DFT results

compound; space group; system; theory; substitution energy E_sub [eV]
MgYAu2; P63/mmc; Cd_Mg center, 1 in every 8 substituted; r2SCAN+rVV10; 0.34